Task: estimate the PBEsol result for Co3NiGeSi3 (Pm).
Answer: electronic DOS in a window of about ±0.4 eV centered on the Fermi energy 0.458 states/eV per atom

Task: estimate the r2SCAN result for W2CrN3 (P1).
Answer: electronic DOS in a window of about ±0.4 eV centered on the Fermi energy 0.357 states/eV per atom, spin polarization ratio near the Fermi energy 44.20 % and largest on-site spin moment 2.377 Bohr magnetons

Q: What does LDA give for CoCuRh4O8 (F-43m) (remark: doubtful)?
A: The electronic DOS in a window of about ±0.4 eV centered on the Fermi energy is 0.523 states/eV per atom and the spin polarization ratio near the Fermi energy is -33.93 %.

Task: estimate the LDA result for W3Ti5Si6Ge2 (Pmm2).
Answer: electronic DOS in a window of about ±0.4 eV centered on the Fermi energy 0.524 states/eV per atom